First-principles data

α-cristobalite SiO₂(101) with a single-silanol density of 4.9 nm⁻², band of the O-H stretch of weakly hydrogen-bonded OH bonded to Si (one mode per cell) at the reacting site before the step Y-O-H* + HfCl4 → Y-O-HfCl3* + HCl (earlier: YCp3 binds at O-H and loses Cp as CpH, then H2O replaces the grafted group's Cp with OH, releasing CpH (twice)), 1.6 nm² supercell by DFT (PBEsol) (remark: such values missed their lab check in r2SCAN+rVV10; one OH had gained or lost an atom beforehand, which the equation doesn't show) -> vibrational frequency in the harmonic approximation 3461 cm^-1
β-Si₃N₄(0001) with NH₂ and NH coverages of 6.0 and 6.0 nm⁻², band of the twist of NH2 bonded to Hf and Si (mixed with the wag of NH2 bonded to Hf and Si; the higher in wavenumber of 2 such; one mode per cell) at the reacting site before the step N-HfCl2(NH2)* + NH3 → N-HfCl(NH2)2* + HCl (earlier: HfCl4 binds at N-H and loses Cl as HCl, then NH3 replaces the grafted group's Cl with NH2, releasing HCl), 1.5 nm² supercell by DFT (PBEsol) (remark: such values missed their lab check in r2SCAN+rVV10) -> vibrational frequency in the harmonic approximation 1079 cm^-1
OH-terminated amorphous InGaZnO₄ (6.9 OH nm⁻²), band of the bend of OH bonded to Ga and In (the lower in wavenumber of 2 such; one mode per cell) at the reacting site before the step O-H* + O-MoO2Cl* → (O)2MoO2* + HCl (earlier: MoO2Cl2 binds at O-H and loses Cl as HCl), 1.2 nm² supercell by DFT (PBEsol) (remark: such values missed their lab check in r2SCAN+rVV10; one small patch, and a learned potential made the glass) -> vibrational frequency in the harmonic approximation 720 cm^-1
hydroxylated m-HfO₂(-111) with 2.3 terminal and 2.3 bridging OH groups per nm², band of the Hf-O stretch of OH bonded to two Hf (one mode per cell) at the reacting site after the step O-MoF5* + H2O → O-MoF4(OH)* + HF (earlier: MoF6 binds at O-H and loses F as HF), 1.3 nm² supercell by DFT (PBEsol) (remark: such values missed their lab check in r2SCAN+rVV10; other bonds also changed, which the equation doesn't show; the product may have lower forms; less sure, as it couples to atoms that were held) -> vibrational frequency in the harmonic approximation 490 cm^-1